Computed values

FeVO4·H2O (P-1), (001) surface, ending in O over O and FeH2, from the bulk band edges
functional: r2SCAN+U
electron affinity: 4.89 eV

AgScSnS4 (Imma, no. 74), (001)-oriented surface, Ag-terminated, with 2 S beneath, from the bulk band edges
functional: DFT-r2SCAN
electron affinity: 5.20 eV

Cs3AlP2 (P2_1/c, no. 14), (001)-oriented surface, Cs-terminated, with Cs, P, Cs, P, Cs, Cs and Al beneath, from the bulk band edges
functional: DFT-HSE06
electron affinity: 0.40 eV

Al2SbAs (I-42d, no. 122), (101)-oriented surface, terminated by a half-occupied layer of Sb, with Al beneath, from the bulk band edges
functional: DFT-HSE06
electron affinity: 3.38 eV